Simulation summary

We ran r2SCAN+rVV10 on HfCl4 adsorbed on a full inhibitor layer of 3-hexyne (bound by hexyne → C6H9* + ½ H2; 2.7 per nm²) on clean Cu(111) (A = 1.48 nm² per cell) (remark: the inhibitors move aside, over an unknown barrier) and found that its shortest distance from the molecule's Cl to the surface's Cu is 2.57 Å, its shortest distance from the molecule's Hf to an inhibitor's C is 2.31 Å, its Δz of the precursor's Hf from the undisturbed layer's top heavy atom, positive above it is 0.2 Å and its Q_Bader(adsorbate) is -0.20 e.